## SiBr2 in R-3
r2SCAN+D4 results
magnetization M: 0.00 μ_B/atom

## orthorhombic Mg2NI in Pna21, No. 33
r²SCAN results
magnetization M: 0.00 μ_B/atom

## ScFeC in P-62m
GGA-PBE results
magnetization M: 0.00 μ_B/atom

## cubic Li2EuGe in Fm-3m, No. 225
r²SCAN results
magnetization M: 1.75 μ_B/atom

## Fe2Co in P-3m1
r²SCAN results
magnetization M: 2.44 μ_B/atom

## monoclinic AgLa2CoO6 in P21/c, No. 14
GGA-PBE results
magnetization M: 0.20 μ_B/atom

## monoclinic KCrSnO4 in Pm, No. 6
r²SCAN results
magnetization M: 0.00 μ_B/atom

## monoclinic Ba2Mn2As2O in C2/m, No. 12
r²SCAN results
magnetization M: 0.00 μ_B/atom

## tetragonal CeNi2Si2 in I4/mmm, No. 139
r²SCAN results
magnetization M: 0.10 μ_B/atom

## LuTiSiH in P4/nmm
r²SCAN results
magnetization M: 0.21 μ_B/atom

## cubic NaLaRuH6 in F-43m, No. 216
r²SCAN results
magnetization M: 0.00 μ_B/atom

## hexagonal FeNiSi in P-62m, No. 189
r²SCAN results
magnetization M: 0.00 μ_B/atom

## Cs3BiTe3 in R3c
GGA-PBE results
magnetization M: 0.00 μ_B/atom

## monoclinic FeTiO3 in C2, No. 5
r2SCAN+U results
magnetization M: 0.00 μ_B/atom

## monoclinic Na3ScTiS5 in Cm, No. 8
vdW-DF3-opt2 results
magnetization M: 0.00 μ_B/atom

## monoclinic SrMg3TiN4 in Cm, No. 8
r²SCAN results
magnetization M: 0.00 μ_B/atom

## tetragonal RbCdTl2P3 in P42/mmc, No. 131
r²SCAN results
magnetization M: 0.00 μ_B/atom

## InAs
r²SCAN results
magnetization M: 0.00 μ_B/atom

## rhombohedral CoSnF6 in R-3, No. 148
r²SCAN results
magnetization M: 0.00 μ_B/atom

## Na5Mn6Pd12O36 in Cm
r2SCAN+U results
remark: the magnetic order is undecided
magnetization M: 0.02 μ_B/atom

## CoNi8In5 in Amm2
r²SCAN results
remark: the magnetic order is undecided
magnetization M: 0.00 μ_B/atom

## cubic LiEuAlH6 in F-43m, No. 216
r²SCAN results
magnetization M: 0.78 μ_B/atom

## rhombohedral Hf2BeAl3 in R-3m, No. 166
r²SCAN results
magnetization M: 0.00 μ_B/atom

## orthorhombic Na4MnPtS4 in Ibam, No. 72
r²SCAN results
magnetization M: 0.00 μ_B/atom

## LaWN3 in R3c
r²SCAN results
magnetization M: 0.00 μ_B/atom

## monoclinic K2NiBr6 in C2/m, No. 12
r2SCAN+rVV10 results
magnetization M: 0.00 μ_B/atom

## tetragonal LiPN2 in I-42d, No. 122
GGA-PBE results
magnetization M: 0.00 μ_B/atom

## tetragonal LiBa2CuN2 in P42/mnm, No. 136
r²SCAN results
magnetization M: 0.00 μ_B/atom

## Hg4SO4 in C222
r²SCAN results
magnetization M: 0.00 μ_B/atom

## tetragonal Mn2IrPt in I4/mmm, No. 139
GGA-PBE results
magnetization M: 0.00 μ_B/atom

## Ba2Sb2Se5 in P-3m1
r2SCAN+rVV10 results
magnetization M: 0.00 μ_B/atom

## rhombohedral BaPb2I6 in R-3, No. 148
r2SCAN+rVV10 results
magnetization M: 0.00 μ_B/atom